Simulation summary

- tetragonal Ga2AuNiLa (P4/nmm): r2SCAN ρλ along the worst axis 33.0 ×10⁻¹⁶ Ω m²
- orthorhombic Al4AgIrSr2 (Amm2): r2SCAN elastic stiffness C11 101 GPa, elastic stiffness C12 42.8 GPa, elastic stiffness C13 28.9 GPa, elastic stiffness C22 139 GPa, elastic stiffness C23 23.6 GPa, elastic stiffness C33 78.0 GPa
- tetragonal CuZrSi (P4/nmm): r2SCAN (remark: metallic, and in good metals electrons carry most of the heat) bulk modulus divided by modulus of rigidity 1.58, longitudinal sound velocity 6.61 km/s, shear sound velocity 3.87 km/s, Debye velocity 4.30 km/s, Debye temperature (Θ_D) 512 K, lower limit of lattice thermal conductivity 1.3 W/(m·K)
- tetragonal ZnAu2Pd (I4/mmm): r2SCAN bare plasma frequency ω_pl 7.11 eV, root mean square (RMS) electron velocity on the Fermi surface 10.9 ×10⁵ m/s, product of resistivity and mean free path 10.9 ×10⁻¹⁶ Ω m², smallest principal plasma frequency 6.59 eV, max. plasma freq. 8.05 eV, figure of merit ρλ along the optimal transport axis 8.51 ×10⁻¹⁶ Ω m²
- orthorhombic KNdC2O6 (Pmn2_1): r2SCAN avg. Bader charge (K) 0.89 e, avg. Bader charge (Nd) 2.34 e, avg. Bader charge (C) 2.35 e, avg. Bader charge (O) -1.32 e
- monoclinic Mg7Y4Si6 (C2/m): r2SCAN per-atom electron population of the occupied Y(4d) states 2.3, centroid of the occupied Y 4d PDOS (E_F = 0) -2.51 eV, per-atom electron population of the occupied Si(3p) states 3.9, centroid of the occupied Si 3p PDOS (E_F = 0) -2.63 eV
- orthorhombic Ga6YCa5 (Immm): r2SCAN density of states at the Fermi energy 0.45 per eV per atom
- La2PdPt4Ga3 (P-4m2): r2SCAN per-atom electron population of the occupied La(5d) states 2.0, centroid of the occupied La 5d PDOS (E_F = 0) -2.97 eV, per-atom electron population of the occupied La(4f) states 0.2, centroid of the occupied La 4f PDOS (E_F = 0) -2.24 eV, per-atom electron population of the occupied Pd(4d) states 9.3, centroid of the occupied Pd 4d PDOS (E_F = 0) -2.82 eV